Cd2Ge2Te3Se (R3m)
functional: r²SCAN+rVV10
density ρ: 5.92 g/cc
ΔE vs. competing phases: 52 meV atom⁻¹
crystal binding energy relative to isolated atoms: 2.92 eV atom⁻¹

CdZnS2 (P-4m2)
functional: r2SCAN
density ρ: 4.50 g/cc
ΔE vs. competing phases: 20 meV atom⁻¹
crystal binding energy relative to isolated atoms: 2.99 eV atom⁻¹

Li2Y2MgZr3N7 (R3m)
functional: r2SCAN
density ρ: 5.48 g/cc
ΔE vs. competing phases: 26 meV atom⁻¹
crystal binding energy relative to isolated atoms: 5.88 eV atom⁻¹
density of states at the Fermi level: 0.12 per eV per atom

Fe3InO6 (Ia-3)
functional: r²SCAN+U
density ρ: 5.66 g/cc
ΔE vs. competing phases: 55 meV atom⁻¹

Li3Cr(PO4)2 (C2/m)
functional: r²SCAN+U
density ρ: 3.29 g/cc
ΔE vs. competing phases: 13 meV atom⁻¹

ScW2B4 (Immm)
functional: PBEsol
density ρ: 10.98 g/cc
ΔE vs. competing phases: -6 meV atom⁻¹
density of states at the Fermi level: 0.19 per eV per atom

Hg2W3MoSe6S2 (P-3m1)
functional: r²SCAN+rVV10
density ρ: 8.95 g/cc
ΔE vs. competing phases: 11 meV atom⁻¹
crystal binding energy relative to isolated atoms: 4.52 eV atom⁻¹

RuIr2ZnGa2Ge2 (Pnn2)
functional: r2SCAN
density ρ: 11.61 g/cc
crystal binding energy relative to isolated atoms: 4.80 eV atom⁻¹

beta-KBiP2Se6
functional: r2SCAN
density ρ: 4.58 g/cc
ΔE vs. competing phases: -24 meV atom⁻¹
crystal binding energy relative to isolated atoms: 3.00 eV atom⁻¹

Be2SiS4 (Pmn21)
functional: r2SCAN
density ρ: 2.39 g/cc
crystal binding energy relative to isolated atoms: 4.42 eV atom⁻¹

Cs3NbTe4 (Pnma)
functional: r²SCAN+rVV10
density ρ: 4.54 g/cc
ΔE vs. competing phases: -69 meV atom⁻¹
crystal binding energy relative to isolated atoms: 3.45 eV atom⁻¹

Pr2TaNbO8 (C2)
functional: HSE06
density ρ: 6.99 g/cc
ΔE vs. competing phases: 3 meV atom⁻¹